formula  space group  system  method  remark  formation enthalpy [eV atom⁻¹]
monoclinic Hf3Ti3Al2  P2_1/m  2:2 superlattice  MACE-MPA-0 (machine-learned potential)  -  -0.2
rhombohedral Ta3W3Au2  R-3  2:2 superlattice  MS1  doubtful: it includes the strain energy of another functional's geometry  0.1
monoclinic Ba2Mg2BiSbH2  P2_1/m  2:2 superlattice  DFT-HSE06  -  -0.8
tetragonal Ti2TaMoGeSi  P4mm  1:1 superlattice  SevenNet-l3i5 (machine-learned potential)  -  -0.5
Be8CoIrAl2  P-4m2  1 + 1 superlattice  DFT-PBEsol  -  -0.5
hexagonal SrNiS3  P6_3/mmc  -  DFT-HSE06  -  -0.9
trigonal Cs2MoI6  P-3m1  -  DFT-PBEsol  -  -1.0
Ba2Ga6SiGe  Aem2  2 + 2 superlattice  DFT-r2SCAN  -  -0.4
monoclinic VWO4  P2_1/m  4:4 superlattice  DFT-r2SCAN  -  -2.3
Cr8InGa  P4/n  2 + 2 superlattice  r²SCAN-L  -  0.2
Mg2Sn2SbPAs2  P1  1 + 1 superlattice  DFT-PBEsol  -  -0.2
Ba2NiPtRu2Ge4  P-4m2  1 + 1 superlattice  TM  doubtful: it includes the strain energy of another functional's geometry  -0.5